Computed values

| Compound | Space group | Method | Result |
|---|---|---|---|
| monoclinic PtRh3Sn4 | Pm, no. 6 | DFT (r2SCAN) | shear modulus μ 48.3 GPa; E 129 GPa; lateral contraction ratio ν 0.33; theoretical density 10.7 g/cm³; K 117 GPa; universal anisotropy index A^U 2.0 |
| orthorhombic AuCdNaTe2 | Pccm, no. 49 | r2SCAN+rVV10 | main component Vzz of the EFG tensor at Te 19.2 ×10²¹ V/m²; quadrupole asymmetry parameter for tellurium 0.46 |
| orthorhombic AlZr5 | Cmmm, no. 65 | DFT (r2SCAN) | hyperbolic bandwidth 0.00 eV; interband ε2 averaged over 800–2500 nm 53 |
| Y2RuIrGa | Imm2 | DFT (r2SCAN) | V/N 20 Å^3/atom |
| orthorhombic AcCd2LiO4 | Cmcm, no. 63 | DFT (r2SCAN) | average partial charge on lithium by Bader partitioning 0.88 e; average partial charge on cadmium by Bader partitioning 1.22 e; average partial charge on actinium by Bader partitioning 2.22 e; average partial charge on oxygen by Bader partitioning -1.38 e |
| Zr2TaPd | P4/mmm | DFT (r2SCAN) | average Bader volume of Zr 15.6 Å3; average Bader volume of Ta 23.5 Å3; average Bader volume of Pd 22.8 Å3 |
| triclinic In2S5Sn | P1, no. 1 | hybrid DFT (HSE06) | calculated direct gap Eg^dir 2.41 eV; calculated band gap with SOC 2.41 eV; calculated SOC-corrected minimum direct gap 2.41 eV |
| hexagonal CaSc2Zn6 | P6/mmm, no. 191 | DFT (r2SCAN) | formation energy from the elements -0.3 eV atom⁻¹ |